| Compound | System | Theory | Remark | Si 2p3/2 BE shift from Si with 4 bonded Br neighbors in SiBr4 vapor (WF of the adsorbate-free surface added) [eV] |
|---|---|---|---|---|
| clean TiN(100) surface | Si atom (in Br3Si; bonded to 3 Br, and to Ti of the surface) of reacted SiBr4 (split into Br3Si (on Ti) and Br (on Ti)), adsorbate coverage of 0.86 per nm² | PBEsol ΔSCF on r²SCAN+rVV10 geometries | not checked against measurements; other products may be lower | -4.97 |